PBEsol ΔSCF on r2SCAN+rVV10 geometries predicts that a C atom (in C7H12HfNO2; bonded to H, 2 C and Hf; one of 5 alike) of the adsorbed product of the step O-Hf(C5H5)(NMe2)2* + H2O2 → O-Hf(C5H5)(NMe2)(OOH)* + HNMe2 (earlier: HfCp(NMe2)3 binds at O-H and loses NMe2 as HNMe2) on (101)-oriented α-cristobalite SiO2 with a single-silanol surface concentration of 4.9 × 10¹⁴ cm⁻² (adsorption density 0.61 nm⁻²) (remark: not checked against measurements; the product may have lower forms) has a C 1s binding energy shift relative to C bonded to H, 2 C and Hf in gas-phase HfCp(NMe2)3 of 0.06 eV.